In, (001) film, about 13 Å thick | r2SCAN (remark: doubtful) | density of electronic states g(E) within roughly 0.2 eV on either side of the Fermi level 0.609 states/eV per atom
(110) Heusler LiPd<sub>2</sub>Ge surface, 8.5 Å thick | r2SCAN | density of electronic states g(E) within roughly 0.2 eV on either side of the Fermi level 0.370 states/eV per atom
(100) ordered Zr<sub>0.5</sub>Ti<sub>0.5</sub>Si surface [#11], 10.3 Å thick | LDA | density of electronic states g(E) within roughly 0.2 eV on either side of the Fermi level 0.576 states/eV per atom
(001) Mn<sub>2</sub>Fe<sub>3</sub> surface [#12], 4.4 Å thick | PBEsol | density of electronic states g(E) within roughly 0.2 eV on either side of the Fermi level 1.276 states/eV per atom | spin polarization P close to the Fermi level 7.99 % | largest local magnetic moment (spin contribution) 3.175 μ_B
(11-20) Mo<sub>3</sub>CrN<sub>4</sub> surface [#187], 5.6 Å thick | PBE (remark: doubtful) | density of electronic states g(E) within roughly 0.2 eV on either side of the Fermi level 0.637 states/eV per atom
hcp Ag [P63/mmc], (0001) surface, 19.1 Å film | PBEsol | density of electronic states g(E) within roughly 0.2 eV on either side of the Fermi level 0.300 states/eV per atom
copper chromium diselenide [#160] | PBEsol (remark: doubtful) | density of electronic states g(E) within roughly 0.2 eV on either side of the Fermi level 0.156 states/eV per atom | spin polarization P close to the Fermi level 83.51 %
ZrN [P63/mmc], (10-10) surface, 5.5 Å film | r2SCAN (remark: doubtful) | density of electronic states g(E) within roughly 0.2 eV on either side of the Fermi level 0.345 states/eV per atom
(111) Ag<sub>3</sub>Zn surface [#221], 4.6 Å thick | vdW-DF | density of electronic states g(E) within roughly 0.2 eV on either side of the Fermi level 0.333 states/eV per atom
(001) RhSn surface [#198], 5.1 Å thick | optB88-vdW | density of electronic states g(E) within roughly 0.2 eV on either side of the Fermi level 0.555 states/eV per atom
SrAlGe, film, in (11-20) orientation,, film thickness ~11 Å, plane indexed on the ordered lattice | PBEsol | density of electronic states g(E) within roughly 0.2 eV on either side of the Fermi level 0.452 states/eV per atom
(110) ordered Zr<sub>0.5</sub>Ti<sub>0.5</sub>Si<sub>2</sub> surface [#22], 4.3 Å thick | WC | density of electronic states g(E) within roughly 0.2 eV on either side of the Fermi level 0.414 states/eV per atom
(010) vanadium-gallium surface [#65], 4.2 Å thick | PW91 | density of electronic states g(E) within roughly 0.2 eV on either side of the Fermi level 1.107 states/eV per atom
(001) dicalcium cuprate surface [#71], 6.0 Å thick | LDA+U (remark: doubtful) | density of electronic states g(E) within roughly 0.2 eV on either side of the Fermi level 0.108 states/eV per atom
AuCu, film, in (110) orientation,, ≈10 Å thick, Au → Ir substitution at the outermost Au sites | LDA (remark: doubtful) | density of electronic states g(E) within roughly 0.2 eV on either side of the Fermi level 0.865 states/eV per atom
gallium, film, in (0001) orientation,, ≈12 Å thick, Ga → Al substitution at the outermost Ga sites | PBEsol (remark: doubtful) | density of electronic states g(E) within roughly 0.2 eV on either side of the Fermi level 0.421 states/eV per atom
Heusler MnFe<sub>2</sub>Si | LDA | density of electronic states g(E) within roughly 0.2 eV on either side of the Fermi level 1.041 states/eV per atom | mean Fermi velocity ⟨v<sub>F</sub>⟩ 1.310 10⁵ m/s | spin polarization P close to the Fermi level 95.78 % | largest local magnetic moment (spin contribution) 2.338 μ_B
(11-20) TaSiC<sub>2</sub> surface [#186], 4.8 Å thick | PBEsol | density of electronic states g(E) within roughly 0.2 eV on either side of the Fermi level 0.306 states/eV per atom
TaVRu2 [P4/mmm], (110) surface, 8.3 Å film | r2SCAN | density of electronic states g(E) within roughly 0.2 eV on either side of the Fermi level 1.019 states/eV per atom
B2 nickel monoaluminide [#221] | PBE | density of electronic states g(E) within roughly 0.2 eV on either side of the Fermi level 0.427 states/eV per atom | mean Fermi velocity ⟨v<sub>F</sub>⟩ 7.209 10⁵ m/s
B2 FeCo [Pm-3m], (110) surface, 4.0 Å film | PBEsol | density of electronic states g(E) within roughly 0.2 eV on either side of the Fermi level 0.794 states/eV per atom | spin polarization P close to the Fermi level -54.30 % | largest local magnetic moment (spin contribution) 2.777 μ_B
rock-salt TiN [Fm-3m], (001) surface, 8.4 Å film | r2SCAN | density of electronic states g(E) within roughly 0.2 eV on either side of the Fermi level 0.497 states/eV per atom
Mg<sub>3</sub>Au, film, in (0001) orientation,, ≈8 Å thick, Mg → Ag substitution at the outermost Mg sites | PBEsol | density of electronic states g(E) within roughly 0.2 eV on either side of the Fermi level 0.461 states/eV per atom
CaPd2Si2 [I4/mmm], (100) surface, 8.3 Å film | LDA (remark: doubtful) | density of electronic states g(E) within roughly 0.2 eV on either side of the Fermi level 0.593 states/eV per atom
Pd2GeSi [Pmc21], (010) surface, 18.8 Å film | r2SCAN | density of electronic states g(E) within roughly 0.2 eV on either side of the Fermi level 0.357 states/eV per atom
B20 MnSi [P213] | AM05 | density of electronic states g(E) within roughly 0.2 eV on either side of the Fermi level 0.754 states/eV per atom | spin polarization P close to the Fermi level -26.16 % | largest local magnetic moment (spin contribution) 0.912 μ_B; vs observed: ordered moment = 0.4 μB (cubic B20, for Mn, helimagnetic ordered state)
ZrMoTe8 [P422], (100) surface, 19.4 Å film | PBEsol | density of electronic states g(E) within roughly 0.2 eV on either side of the Fermi level 0.577 states/eV per atom
CuScAsCl [R3m], sheet, 1 layer | PBE+D3(BJ) | density of electronic states g(E) within roughly 0.2 eV on either side of the Fermi level 0.684 states/eV per atom | spin polarization P close to the Fermi level 22.13 % | largest local magnetic moment (spin contribution) 0.251 μ_B
(111) AuSn<sub>2</sub> surface [#225], 11.6 Å thick | r²SCAN+SOC | density of electronic states g(E) within roughly 0.2 eV on either side of the Fermi level 0.370 states/eV per atom
(11-20) HfSe surface [#187], 8.7 Å thick | PBEsol | density of electronic states g(E) within roughly 0.2 eV on either side of the Fermi level 0.652 states/eV per atom
(110) LiRh<sub>2</sub>As surface [#225], 8.3 Å thick | PBEsol | density of electronic states g(E) within roughly 0.2 eV on either side of the Fermi level 0.527 states/eV per atom
(001) rutile vanadium dioxide surface [#136], 5.6 Å thick | PBEsol | density of electronic states g(E) within roughly 0.2 eV on either side of the Fermi level 0.500 states/eV per atom | spin polarization P close to the Fermi level 93.38 % | largest local magnetic moment (spin contribution) 1.099 μ_B